We ran optB88-vdW//rev-vdW-DF2 on the reaction C2H6* → 2 CH3* on Ir(111) (remark: the same calculation in rev-vdW-DF2 missed its lab check; only an estimate, as no saddle converged) and found that its activation barrier from the adsorbed reactant is 1.76 eV and its energy of the transition state relative to the gas-phase reactant is 1.44 eV. When the elementary step HCl* → Cl* + H* on I/Rh(111) (I precoverage 6.0 nm⁻²) (periodic surface cell of 1.01 square nanometres) is calculated with rev-vdW-DF2 (remark: this method missed its lab check on clean surfaces' barriers), the activation barrier from the adsorbed reactant is 0.14 eV and the reverse activation barrier from the separately adsorbed products is 0.79 eV. When the reaction CH3CO* → CH3* + CO* on Ru(10-15) is calculated with optB88-vdW//rev-vdW-DF2 (remark: the same calculation in rev-vdW-DF2 missed its lab check), the activation barrier from the adsorbed reactant is 0.72 eV. We ran RPBE//rev-vdW-DF2 on the reaction SiI2CH3* → CH3* + SiI2* on Si-terminated C49-TiSi2(021) (axes a < c < b) (remark: further bonds break past the saddle) and found that its activation barrier from the adsorbed reactant is 1.80 eV. When the reaction AlH3(N(CH3)3)* → AlH2(N(CH3)3)* + H* on Al-terminated θ-CuAl2(001) is calculated with optB88-vdW//rev-vdW-DF2 (remark: the same calculation in rev-vdW-DF2 missed its lab check), the activation barrier from the adsorbed reactant is 0.69 eV and the energy of the transition state relative to the gas-phase reactant is -1.04 eV. When decomposition of adsorbed COH to adsorbed OH and adsorbed atomic carbon on the Ni(111) surface is calculated with optB88-vdW//rev-vdW-DF2 (remark: the same calculation in rev-vdW-DF2 missed its lab check), the activation barrier from the adsorbed reactant is 1.74 eV. When the reaction MoO* → Mo* + O* on Mo(110) precovered with 10.7 O per nm² (periodic surface cell of 1.12 square nanometres) is calculated with RPBE//rev-vdW-DF2 (remark: the layer rearranges into a higher form than its reference, and a lower one may exist; an adsorbed state may be short-lived; the layer has a lower arrangement that the search missed; the saddle has no imaginary mode on a rigid slab), the activation barrier from the adsorbed reactant is 1.07 eV. We ran optB88-vdW//rev-vdW-DF2 on the reaction C2H5* → CH3* + CH2* on Cu(111) (remark: the same calculation in rev-vdW-DF2 missed its lab check) and found that its activation barrier from the adsorbed reactant is 1.58 eV. When the reaction CH3CH2CHC* → CH3CHCHC* + H* on Si-terminated NbSi2(10-12) is calculated with r2SCAN+rVV10//rev-vdW-DF2 (remark: the same calculation in rev-vdW-DF2 missed its lab check), the activation barrier from the adsorbed reactant is 1.05 eV. We ran RPBE//rev-vdW-DF2 on the reaction cyclo[CH(SiH)CHCHCHCH]* → cyclo[CH(Si)CHCHCHCH]* + H* on Si-terminated hexagonal MoSi2(10-11) and found that its activation barrier from the adsorbed reactant is 0.14 eV. When AlHCl$_2$* → AlHCl* + Cl* on Al/Sc-terminated Al$_3$Sc(111) is calculated with optB88-vdW//rev-vdW-DF2 (remark: the same calculation in rev-vdW-DF2 missed its lab check), the activation barrier from the adsorbed reactant is 0.07 eV and the energy of the transition state relative to the gas-phase reactant is -1.66 eV. We ran rev-vdW-DF2 on CH$_3$C(CH$_3$)N* dissociation to CH$_3$C(CH$_2$)N* + H* at the (0001) surface of cobalt (remark: this method missed its lab check) and found that its activation barrier from the adsorbed reactant is 0.84 eV. When Mo(NH$_2$)F$_3$* dissociation to Mo(NH$_2$)F$_2$* and F* on the Mo/N termination of β-Mo$_2$N(001) is calculated with RPBE//rev-vdW-DF2 (remark: an earlier saddle may be higher), the activation barrier from the adsorbed reactant is 0.78 eV. When the reaction CO* → C* + O* on Al-terminated RuAl(100) is calculated with rev-vdW-DF2 (remark: this method missed its lab check), the activation barrier from the adsorbed reactant is 0.68 eV and the energy of the transition state relative to the gas-phase reactant is -0.18 eV. When the reaction Al(N(CH3)2)2(Me-amd)* → Al(N(CH3)2)(Me-amd)* + N(CH3)2* on Al/Co-terminated CoAl(110) (Me-amd: N,N'-dimethylacetamidinate) is calculated with rev-vdW-DF2 (remark: this method missed its lab check; the program warned about an electronic state; a lower path, on which other bonds change too, may exist), the activation barrier from the adsorbed reactant is 0.64 eV and the energy of the transition state relative to the gas-phase reactant is -1.57 eV. We ran RPBE//rev-vdW-DF2 on I atom transfer from adsorbed SiF$_2$I$_2$ to the Si-terminated CoSi$_2$(111) surface, leaving SiF$_2$I* (remark: the reactant is unbound in this method, so this means little) and found that its activation barrier from the adsorbed reactant is 0.67 eV. When AlFI* → AlI* + F* on Al/Ni-terminated NiAl(110) is calculated with rev-vdW-DF2 (remark: this method missed its lab check), the activation barrier from the adsorbed reactant is 0.76 eV. When the reaction Ru(cyclo[C(CHCH3)CHCHCHCH])* → Ru* + cyclo[C(CHCH3)CHCHCHCH]* on Ru/Si-terminated CsCl-type RuSi(110) is calculated with rev-vdW-DF2 (remark: this method missed its lab check), the activation barrier from the adsorbed reactant is 2.03 eV. When the dissociation of adsorbed HI into H and I adatoms on Si-terminated PtSi(011) (lattice constants b < a < c) is calculated with optB88-vdW//rev-vdW-DF2 (remark: the same calculation in rev-vdW-DF2 missed its lab check; the saddle is mainly another motion than the bond's breaking), the activation barrier from the adsorbed reactant is 0.01 eV and the energy of the transition state relative to the gas-phase reactant is -0.33 eV. When the reaction SiCl2SiCl3* → SiCl3* + SiCl2* on Sc/Si-terminated ScSi(010) (axes c < a < b) is calculated with optB88-vdW//rev-vdW-DF2 (remark: the same calculation in rev-vdW-DF2 missed its lab check; a bond is so stretched that an adsorbate may be little more than its pieces; only an estimate, as no saddle converged; further bonds break past the saddle), the activation barrier from the adsorbed reactant is 0.29 eV. When AlH$_2$(CH$_2$CHCH$_2$)(a) → AlH$_2$(a) + CH$_2$CHCH$_2$(a), IrAl(110), Al/Ir termination is calculated with rev-vdW-DF2 (remark: this method missed its lab check; a bond is so stretched that an adsorbate may be little more than its pieces; the barrier may be far too high, as the path may not begin at the reactant's lowest pose; an earlier saddle may be higher), the activation barrier from the adsorbed reactant is 1.33 eV. We ran r2SCAN+rVV10//rev-vdW-DF2 on the reaction W((CH3)3CN)2(N(CH3)2)2* → W((CH3)3CN)(N(CH3)2)2* + (CH3)3CN* on Si-terminated tetragonal WSi2(112) (remark: the same calculation in rev-vdW-DF2 missed its lab check) and found that its activation barrier from the adsorbed reactant is 1.69 eV and its energy of the transition state relative to the gas-phase reactant is -1.53 eV.